Calculated properties

We ran r²SCAN+rVV10 on polar o-Hf0.5Zr0.5O2 with 6.25% of the cations replaced by Mg and 3.12% of the O sites left vacant as compensation (0% biaxial strain relative to the polar phase's (001) plane, lowest-energy orientation for this phase, one Hf15Zr15Mg2O62 SQS cell) (remark: not checked against measurements) and found that its total energy difference with respect to the Pca2_1 ferroelectric film is 0.0 meV per formula unit.
When Lu-doped, O-deficient tetragonal HfO2 (P42/nmc) with Lu on 6.25% of cation sites and compensating vacancies on 1.56% of O sites (-2% biaxial strain relative to the polar phase's (111) plane, lowest-energy orientation for this phase, one Hf30Lu2O63 SQS cell) is calculated with r²SCAN+rVV10 (remark: this method missed its lab check; the tetragonal cell is distorted, and is tetragonal only on average), the total energy difference with respect to the Pca2_1 ferroelectric film is 24.4 meV per formula unit.
When Y-doped, O-deficient tetragonal HfO2 (P42/nmc) with Y on 6.25% of cation sites and compensating vacancies on 1.56% of O sites (0% biaxial strain relative to the polar phase's (001) plane, lowest-energy orientation for this phase, one Hf30Y2O63 SQS cell) is calculated with HSE06 on r²SCAN+rVV10 geometries (remark: the same calculation in r2SCAN+rVV10 missed its lab check; the tetragonal cell is distorted, and is tetragonal only on average), the total energy difference with respect to the Pca2_1 ferroelectric film is 40.2 meV per formula unit.
We ran r²SCAN+rVV10 on Sr-doped, O-deficient tetragonal Hf0.5Zr0.5O2 (P42/nmc) with Sr on 3.12% of cation sites and compensating vacancies on 1.56% of O sites (-2% biaxial strain relative to the polar phase's (001) plane, lowest-energy orientation for this phase, one Zr16Hf15SrO63 SQS cell) (remark: this method missed its lab check) and found that its total energy difference with respect to the Pca2_1 ferroelectric film is 34.4 meV per formula unit.
We ran HSE06 on r²SCAN+rVV10 geometries on polar orthorhombic (Pca21) Hf0.5Zr0.5O2 with Ti on 12.5% of the cation sites (clamped to the polar phase's (111) plane at -2% biaxial strain, in its own lowest orientation, one quasi-random Hf14Zr14Ti4O64 cell) (remark: not checked against measurements) and found that its total energy difference with respect to the Pca2_1 ferroelectric film is -0.6 meV per formula unit.
When polar o-ZrO2 with 6.25% of the cations replaced by Lu and 1.56% of the O sites left vacant as compensation (+2% biaxial strain relative to the polar phase's (111) plane, lowest-energy orientation for this phase, one Zr30Lu2O63 SQS cell) is calculated with DFT-LDA (remark: not checked against measurements), the total energy difference with respect to the Pca2_1 ferroelectric film is 0.0 meV per formula unit.
When monoclinic (P21/c) Hf0.5Zr0.5O2 with Sn on 6.25% of the cation sites (clamped to the polar phase's (001) plane at +2% biaxial strain, in its own lowest orientation, one quasi-random Hf15Zr15Sn2O64 cell) is calculated with DFT-LDA (remark: not checked against measurements), the total energy difference with respect to the Pca2_1 ferroelectric film is -70.4 meV per formula unit.
We ran r2SCAN meta-GGA on vacancy-compensated Gd-doped Hf0.5Zr0.5O2 in the antipolar Pbca structure, 12.5% Gd on cation sites, 3.12% V_O on O sites (0% biaxial strain relative to the polar phase's (111) plane, lowest-energy orientation for this phase, one Hf14Zr14Gd4O62 SQS cell) (remark: not checked against measurements) and found that its total energy difference with respect to the Pca2_1 ferroelectric film is -1.0 meV per formula unit.